First-principles data

Calculations on K₅CuSb₂ (R3̄m, #166) (+1.2% biaxial strain in the (0001) plane) with PBEsol yield a strain perpendicular to the (0001) plane of -0.194 %.
Calculations on Hf₂TiGeO₈ (Cm, #8) with PBEsol+U (remark: doubtful) yield an electron band mass of 5.74 m₀.
With PBEsol, we obtain for Hf₅Zr₃N₈ (Cm, #8) (-2% uniaxial strain along [010]) an atomic volume of 11 Å^3/atom.
With PBEsol, we obtain for MgZnSe₂ (P3m1, #156) a heat of formation of -0.9 eV atom⁻¹.